Simulation summary

Compound	Symmetry	System	Method	Remark	Result	lab value
WNi	No. 51	-	PET-OMat-S (machine-learned potential)	without LO-TO splitting	highest optical phonon frequency at Γ 244 cm-1	-
Hf4Ga3Si5	No. 8	-	HSE06	-	E_f -0.54 eV atom⁻¹	-
CdCrF6	No. 148	on the lattice of ZnCrF6	PBEsol	-	magnetization M 0.25 μB per atom	-
chalcopyrite-type CuPN2	-	-3.6% uniaxial strain along [001], other dimensions held	PBEsol	-	static dielectric constant 10.7	-
In2AlP2Sb	No. 156	-	HSE06	doubtful	calculated smallest direct gap 0.204 eV	-
FeAlH6	No. 148	-	BEEF-vdW	-	magnetization M 0.13 μB per atom	-
CaWO4	No. 13	-	HSE06	doubtful: it includes the strain energy of another functional's geometry	E_f -2.65 eV atom⁻¹	CaWO4 (tetragonal, I41/a): formation enthalpy -1640.2 kJ/mol (298 K)
Mg2HgZnTe2Se2	Pmm2	-	PBEsol	doubtful	directionally averaged hole effective mass (harmonic mean) 0.246 m₀	-
MgSe2	No. 140	-	PET-OMat-S (machine-learned potential)	-	V/N 21.4 Å³/atom	-
BaAgN2	P4/mmm	on the lattice of BaAgO2	HSE12s+SOC	-	calculated band-gap energy 0.00 eV	-
Mg5Ag	No. 155	-	PET-MAD-S 1.6 (machine-learned potential)	-	V/N 20.9 Å³/atom	-
NbPtSi	No. 62	-	LDA	-	electronic density of states near the Fermi level (within about 0.4 eV) 0.577 states/eV per atom	-